DFT results

Rh (Fm-3m, No. 225), bound vacancy–bromine pair, nearest neighbors of Br: 12 Rh by r²SCAN+rVV10 on rescaled r²SCAN geometries (remark: not checked against measurements; the small cell strains the interstitial, raising its energy) => ZPE-uncorrected E_bind(Br_i–vacancy) with attraction taken as positive 6.30 eV, energy released when the vacancy captures an interstitial Br atom (positive if exothermic, with r²SCAN zero-point correction) 6.34 eV
Mo (Im-3m, No. 229), bound vacancy–bromine pair, nearest neighbors of Br: 14 Mo by RPBE on rescaled r²SCAN geometries (remark: not checked against measurements; the small cell strains the interstitial, raising its energy) => ZPE-uncorrected E_bind(Br_i–vacancy) with attraction taken as positive 7.76 eV, energy released when the vacancy captures an interstitial Br atom (positive if exothermic, with r²SCAN zero-point correction) 7.79 eV
NiAl (Pm-3m), Br trapped at a vacancy of Al, Br next to 8 Ni and 6 Al by RPBE on rescaled r²SCAN geometries (remark: not checked against measurements; the small cell strains the interstitial, raising its energy; the lone vacancy reconstructs, with one Ni atom moved from its own site to a site of Al) => ZPE-uncorrected E_bind(Br_i–vacancy) with attraction taken as positive 5.05 eV, energy released when the vacancy captures an interstitial Br atom (positive if exothermic, with r²SCAN zero-point correction) 5.08 eV